DFT results

- TiZrSi3 in Cmmm: PET-OMat-S (machine-learned potential) wavenumber of the lowest-lying optical phonon at the Brillouin zone centre (negative if imaginary) 84.96 cm-1